Simulation summary

Formula, Space group, System, Theory, Remark, Result, experimental value
Mg11SbZn6S18, P1, -, DFT-PBEsol, -, maximum local spin moment 0.295 Bohr magnetons, -
iron(III) vanadate, "I-4m2, no. 119", -, DFT (LDA), -, calculated widest gap in the density of states around EF 1.156 eV; calculated E_gap (HOMO-LUMO) 1.156 eV, "FeVO4 (phase I, P-1): band gap 2.1 eV"
vanadia, "Fdd2, no. 43", "neutral H interstitial defect, 28-atom simulation cell", DFT-r2SCAN, -, total spin magnetic moment of the cell 1 Bohr magnetons; maximum local spin moment 0.637 Bohr magnetons, -
NaCsC2, "Pbcm, no. 57", "neutral Na vacancy, 32-atom supercell, referenced to the pure elements", DFT (LDA), doubtful: it includes the strain energy of another functional's geometry, defect formation enthalpy ΔHf 3.28 eV, -
Rb2HgGeSe4, I-4, "(100) surface, 11.6 Å film", DFT (LDA), -, E_vac − E_CBM 4.14 eV, -
CuV4Te8(001), "F-43m, no. 216", t_film = 10.7 Å, DFT-HSE06, -, E_vac − EF 5.24 eV, -
Mo3TiS4Se4, "P3m1, no. 156", -, HSE06+D3(BJ), "doubtful: the average over energy may be far from the value at the Fermi level itself, and can even change the other way", electronic DOS in a window of about ±0.4 eV centered on the Fermi energy 0.052 states/eV per atom, -
SnIrRuMg, "F-43m, no. 216", "neutral Ru-on-Mg antisite defect, 32-atom supercell, referenced to the pure elements", PET-OMat-S (machine-learned potential), -, defect formation enthalpy ΔHf 1.57 eV, -
Zn6Au2Pd(100), "C2/m, no. 12", t_film = 8.3 Å, DFT-HSE06, -, calculated band-gap energy 0.00 eV, -
Ni6Pt5Co(001), "Immm, no. 71", t_film = 11.2 Å, DFT-r2SCAN, -, electronic DOS in a window of about ±0.2 eV centered on the Fermi energy 1.136 states/eV per atom; spin polarisation in the vicinity of the Fermi level -62.03 %; maximum local spin moment 2.186 Bohr magnetons, -
Al4InAs4Sb, "R3m, no. 160", "neutral Cu interstitial defect, 40-atom supercell, referenced to the pure elements", DFT-PBEsol, -, defect formation enthalpy ΔHf 1.45 eV, -
Ti6AlAs2, P-62m, "Cd substituting for Al, 25% Cd", DFT-PBEsol, -, electronic DOS in a window of about ±0.4 eV centered on the Fermi energy 0.719 states/eV per atom, -
InAuMg(110), "F-43m, no. 216", t_film = 6.8 Å, DFT-HSE06, -, E_vac − EF 4.02 eV, -
BiRhCa(001), "Pnma, no. 62", t_film = 15.9 Å, DFT-HSE06, "doubtful: the cells may differ in a second way, such as a distortion that only some of them made, so their differences needn't come from the stated change", E_vac − EF 2.69 eV, -
ZnPdRhFe(110), "F-43m, no. 216", t_film = 4.2 Å, r2SCAN+rVV10, -, E_vac − EF 4.69 eV, -
MnC2N2S2, "P-1, no. 2", "neutral S vacancy, 28-atom simulation cell", HLE17, -, total spin magnetic moment of the cell 0.009 Bohr magnetons; maximum local spin moment 4.569 Bohr magnetons, -
FeCoPtNi, I-4m2, "(100) surface, 3.7 Å film", HISS, doubtful, E_vac − EF 4.42 eV, -
Sn2Ru2LaCa, "P4mm, no. 99", "Bi-for-Sn substitution (site 2 of 2), 1 of 8 replaced", DFT-HSE06, -, electronic DOS in a window of about ±0.4 eV centered on the Fermi energy 0.421 states/eV per atom, -
In5CoLa, "P4/mmm, no. 123", "neutral In-on-Co antisite defect, 28-atom supercell, referenced to the pure elements", DFT-r2SCAN, -, defect formation enthalpy ΔHf 0.61 eV, -
Sn4CuAu2, "C2/m, no. 12", -, DFT-PBEsol, -, volume 22.1 Å^3/atom, -
ZrAsS, Immm, "(100) surface, 7.2 Å film", DFT-HSE06, -, E_vac − EF 4.23 eV, -
InCuAuPt(100), "I-4m2, no. 119", t_film = 4.0 Å, DFT-HSE06, doubtful, E_vac − EF 4.42 eV, -
CuRh3Ti2(10-10), "P-3m1, no. 164", t_film = 3.7 Å, DFT-r2SCAN, -, γ_surf 2.41 J/m^2, -
NiMnSe2O8, "P-3m1, no. 164", "neutral Se vacancy, 36-atom simulation cell", PBEsol+DMFT, not the ground state, highest long-lived on-site d-electron moment in the paramagnetic (PM) phase 4.337 Bohr magnetons; largest instantaneous d-shell magnetic moment 4.411 Bohr magnetons, -
Al2Ga2NP3, "Cm, no. 8", -, DFT-r2SCAN, -, volume 18.1 Å^3/atom, -
In2PSb, "Pm, no. 6", "neutral P vacancy (site 2 of 3), 24-atom supercell, referenced to the pure elements", DFT (LDA), doubtful: it includes the strain energy of another functional's geometry, defect formation enthalpy ΔHf 2.46 eV, -
CdCu2SiS3Se(010), "Cm, no. 8", t_film = 11.6 Å, DFT-PBEsol, -, ionization energy 5.61 eV, -
Ni2TiLaGe2(11-20), "P-3m1, no. 164", t_film = 8.2 Å, DFT-PBEsol, -, E_vac − EF 3.95 eV, -
stannite-type InZn2CuS4(100), -, t_film = 13.6 Å, DFT-HSE06, -, calculated direct band gap 2.381 eV, -
quadruple perovskite Mn4Cu3CaO12, -, "neutral Ca-on-Cu antisite defect, 40-atom simulation cell", DFT-r2SCAN, "doubtful: the cells may be in different spin or electronic states, so their differences needn't come from the stated change", total spin magnetic moment of the cell 27 Bohr magnetons; maximum local spin moment 2.614 Bohr magnetons, -
nickel(II) orthosilicate, "Fd-3m, no. 227", "C-for-Ni substitution, 1 of 16 replaced", r2SCAN+rVV10, -, ΔE_sub 6.23 eV, -
BeMgSe2(110), "I-42d, no. 122", t_film = 4.0 Å, DFT-r2SCAN, -, γ_surf 0.41 J/m^2, -